| compound | theory | absorption cross-section at the first O K-edge peak with a full core hole [Mb] | photon energy of the first O K-edge NEXAFS peak (FCH) [eV] | first-inflection energy of the oxygen K absorption edge with a full 1s core hole [eV] | O K-edge XAS energy at maximum intensity, E_max (FCH) [eV] |
|---|---|---|---|---|---|
| beta-nickel pyrophosphate | r2SCAN, with a whole hole | 0.191 | 532.35 | 531.8 | 536.7 |